We ran DFT-r2SCAN on the (0001) facet of rhombohedral SrZr3C2N2 in R-3m, rhombohedral (remark: on (0001), nearest to N and Sr) and found that its E_a(NH3* dissociation, r2SCAN) is 0.16 eV and its NH3 dissociation TS energy (r2SCAN) is -0.77 eV.
When the (01-18) facet of rhombohedral ordered Hf0.25Ti0.75C in R-3m, rhombohedral is calculated with DFT-r2SCAN (remark: on (01−18), N next to Hf, H to C and Hf), the E_a(NH3* dissociation, r2SCAN) is 0.94 eV and the NH3 dissociation TS energy (r2SCAN) is -0.04 eV.
When the (110) facet of tetragonal Al2TeS2 in I41md, tetragonal is calculated with DFT-r2SCAN (remark: on (110), N next to Al, H to Al and S), the E_a(NH3* dissociation, r2SCAN) is 1.23 eV and the NH3 dissociation TS energy (r2SCAN) is -0.47 eV.
We ran DFT-r2SCAN on the (10-10) surface of Sr3Yb2As3 in P63/mcm (remark: on the Sr side of (10−10), next to Yb) and found that its E_a(NH3* dissociation, r2SCAN) is 0.46 eV and its NH3 dissociation TS energy (r2SCAN) is -0.26 eV.
We ran DFT-r2SCAN on the (100) facet of orthorhombic ZnTiN2 in Pna21, orthorhombic (remark: on (100), N next to Ti, H to N) and found that its E_a(NH3* dissociation, r2SCAN) is 0.26 eV, its NH3 dissociation TS energy (r2SCAN) is -1.44 eV and its r2SCAN dissociative adsorption energy of NH3 (adjacent fragments) is -1.96 eV.
When the (110) facet of cubic Co2ZrIn in Fm-3m, cubic is calculated with DFT-r2SCAN (remark: on (110), nearest to Co and Zr), the E_a(NH3* dissociation, r2SCAN) is 0.83 eV and the NH3 dissociation TS energy (r2SCAN) is -0.33 eV.
When the (31-2) surface of Lu5GaTe4 in C2/m is calculated with DFT-r2SCAN (remark: on (31−2), N next to Lu, H to Ga and Lu), the E_a(NH3* dissociation, r2SCAN) is 0.94 eV, the NH3 dissociation TS energy (r2SCAN) is -0.22 eV and the r2SCAN dissociative adsorption energy of NH3 (adjacent fragments) is -1.22 eV.
We ran DFT-r2SCAN on the (10-12) surface of HfTi2C3 in P-3m1 (remark: on (10−12), N next to Hf, H to C and Hf) and found that its E_a(NH3* dissociation, r2SCAN) is 0.91 eV and its NH3 dissociation TS energy (r2SCAN) is -0.04 eV.
We ran DFT-r2SCAN on the (100) facet of cubic ScZr3C4 in Pm-3m, cubic (remark: on the ScZrC2 side of (100), nearest to C and Zr) and found that its E_a(NH3* dissociation, r2SCAN) is 0.76 eV, its NH3 dissociation TS energy (r2SCAN) is -0.08 eV and its r2SCAN dissociative adsorption energy of NH3 (adjacent fragments) is -0.71 eV.
We ran DFT-r2SCAN on the (010) facet of orthorhombic HfTiBC in Cmcm, orthorhombic (remark: on the Ti side of (010), N next to Ti, H to B and Ti) and found that its E_a(NH3* dissociation, r2SCAN) is 0.74 eV and its NH3 dissociation TS energy (r2SCAN) is -0.25 eV.
When the (0001) facet of rhombohedral LaZr3C2N2 in R-3m, rhombohedral is calculated with DFT-r2SCAN (remark: on (0001), nearest to N), the E_a(NH3* dissociation, r2SCAN) is 0.31 eV and the NH3 dissociation TS energy (r2SCAN) is -0.49 eV.
We ran DFT-r2SCAN on the (113) facet of monoclinic SrYZr8C3N7 in P2/m, monoclinic (remark: on (113), N next to Y, H to N, Sr and Y) and found that its E_a(NH3* dissociation, r2SCAN) is 0.26 eV and its NH3 dissociation TS energy (r2SCAN) is -0.56 eV.
We ran DFT-r2SCAN on the (112) facet of orthorhombic BaMg2AsN in Cmcm, orthorhombic (remark: on (112), N next to Mg, H to Ba, Mg and N) and found that its E_a(NH3* dissociation, r2SCAN) is 0.19 eV and its NH3 dissociation TS energy (r2SCAN) is -0.68 eV.
When the (110) facet of cubic Ni2HfGa in Fm-3m, cubic is calculated with DFT-r2SCAN (remark: on (110), N next to Hf, H to Hf and Ni), the E_a(NH3* dissociation, r2SCAN) is 0.80 eV, the NH3 dissociation TS energy (r2SCAN) is -0.57 eV and the r2SCAN dissociative adsorption energy of NH3 (adjacent fragments) is -2.22 eV.
When the (0001) facet of rhombohedral SrZr4CN4 in R-3m, rhombohedral is calculated with DFT-r2SCAN (remark: on (0001), N next to Sr, H to N and Sr), the E_a(NH3* dissociation, r2SCAN) is 0.43 eV and the NH3 dissociation TS energy (r2SCAN) is -0.5 eV.